{"compound": "C3Ge2S3SiZn3", "space_group": "P31c, no. 159", "method": "DFT (PBEsol)", "volume per atom [Å3/atom]": 15}
{"compound": "O4Pt3", "space_group": "Pm-3n, no. 223", "method": "WC", "near-Fermi-level density of states (DOS, window half-width ≈ 0.4 eV) [states/eV per atom]": 0.687}
{"compound": "ordered Mg0.5Zn0.5In2Se4", "space_group": "R3m, no. 160", "method": "DFT (r2SCAN)", "remark": "doubtful", "direction-averaged hole mass m_h (harmonic mean) [mₑ]": 0.691}
{"compound": "Hf3NbCu4", "space_group": "P4/mmm", "method": "MACE-MPA-0 (machine-learned potential)", "Hill shear modulus [GPa]": 34.82, "Hill Young's modulus E_H [GPa]": 95.67, "elastic stiffness constant C11 [GPa]": 143.5, "elastic stiffness constant C12 [GPa]": 127.8, "elastic stiffness constant C13 [GPa]": 114.0, "elastic stiffness constant C33 [GPa]": 142.0}
{"compound": "Ti2Cr2N3", "space_group": "I4/mmm", "system": "+6.75% shear strain between [110] and [001]", "method": "MACE-MPA-0 (machine-learned potential)", "E_strain [meV atom⁻¹]": 11.86, "stress in shear [GPa]": 5.734}
{"compound": "weberite-type CrF7Na2Ni", "system": "-1.5% biaxial strain in the (001) plane", "method": "DFT (r2SCAN)", "maximum distance from Cr to its first-shell neighbors [Å]": 1.933, "strain component in the direction normal to (001) [%]": 1.221}
{"compound": "CCuNO", "space_group": "Cm, no. 8", "method": "LDA+U", "theoretical band gap [eV]": 3.0}
{"compound": "W2Si", "space_group": "P-31m", "system": "-2% biaxial strain in the (0001) plane", "method": "DFT (PBEsol)", "near-Fermi-level density of states (DOS, window half-width ≈ 0.2 eV) [states/eV per atom]": 0.454, "E_strain [meV atom⁻¹]": 4.139, "mean in-plane stress σ_∥ (positive = tensile) [GPa]": -1.549}